* pristine Cu(111), (cyclopentadienyl)tris(dimethylamido)hafnium adsorbed on a full inhibitor layer of 1,3-dimethylimidazol-2-ylidene (bound by IMe → C5H7N2* + ½ H2; 3.4 per nm²), less one molecule per cell,, simulation cell cross-section 1.48 nm²: r²SCAN+rVV10 closest H···H contact between the adsorbed molecule and the inhibitor layer 2.09 angstrom, height of the precursor's Hf relative to the undisturbed layer's topmost non-H atom 2.1 angstrom, Bader charge of the adsorbate -0.02 e
* pristine Ru(0001), tetrakis(dimethylamido)hafnium adsorbed on a full inhibitor layer of pivalic acid (bound by tBuCOOH → C5H9O2* + ½ H2; 3.8 per nm²), simulation cell cross-section 1.57 nm²: r²SCAN+rVV10 closest H···H contact between the adsorbed molecule and the inhibitor layer 2.19 angstrom, height of the precursor's Hf relative to the undisturbed layer's topmost non-H atom 3.6 angstrom, Bader charge of the adsorbate 0.01 e
* bare (100) face of TiN, (1-ethyl-1,4-cyclohexadiene)(ethylbenzene)ruthenium adsorbed on a full inhibitor layer of pyridine (bound by pyridine → C5H4N* + ½ H2; 4.5 per nm²), less one molecule per cell,, simulation cell cross-section 1.78 nm²: r²SCAN+rVV10 (remark: its electronic state is in doubt) closest H···H contact between the adsorbed molecule and the inhibitor layer 2.05 angstrom, height of the precursor's Ru relative to the undisturbed layer's topmost non-H atom 3.2 angstrom, Bader charge of the adsorbate 0.01 e
* pristine W(110), (cyclopentadienyl)tris(dimethylamido)hafnium adsorbed on a full inhibitor layer of 1-hexyne (bound by BuCCH → C6H9* + ½ H2; 5.4 per nm²), less one molecule per cell,, simulation cell cross-section 1.48 nm²: r²SCAN+rVV10 closest H···H contact between the adsorbed molecule and the inhibitor layer 2.20 angstrom, height of the precursor's Hf relative to the undisturbed layer's topmost non-H atom 2.9 angstrom, Bader charge of the adsorbate 0.02 e